1. diamond (C), $\mathrm{Zr_{C}}$ defect, charge +1, spin 1/2, about Cs symmetry, nucleus: C with 4 C at 1.51 to 1.55 Å, 2.19 Å from the atom with the most spin, mean of 2 alike: HSE06 isotropic ¹³C hyperfine coupling constant 6.37 MHz, ¹³C anisotropic hyperfine parameter b (A∥ = a + 2b) 2.11 MHz, spin-up minus spin-down electron count in the atom's Voronoi cell 0.013 electrons, site-projected net spin of s character (PAW sphere) 0.001 electrons, p-orbital spin population in the atom's PAW sphere 0.008 electrons
2. 3C-SiC (#216), $\mathrm{Mn_{Si}}$ defect, 3C polytype, charge 0, spin 3/2, about Cs symmetry, nucleus: C with 3 Si at 1.85 to 1.89 Å and 1 Mn at 1.97 Å, 1.97 Å from the atom with the most spin: DD-PBE0 on HSE06 geometries isotropic ¹³C hyperfine coupling constant -13.9 MHz, ¹³C anisotropic hyperfine parameter b (A∥ = a + 2b) -2.39 MHz, spin-up minus spin-down electron count in the atom's Voronoi cell -0.071 electrons